Formula; System; Theory; Remark; TS energy relative to separated reactants [eV]; Activation barrier from the adsorbed state [eV]; Change in transition-state energy due to the inhibitor (inhibited − uninhibited, most favorable site on each) [eV]
non-crystalline SiO2 with 4.1 surface OH groups per square nanometer; "reaction O-H* + HfI4 → O-HfI3* + HI at a full inhibitor layer of (dimethylamino)trimethylsilane (bound by SiMe3(NMe2) + H* → SiC3H9* + C2H7N; 2.8 per nm²), 1.45 nm² cell"; r2SCAN+rVV10; "not checked against measurements; an unconfirmed saddle; one patch of a glass that a learned potential made; the slab has a lower form"; 1.55; 1.99; 2.36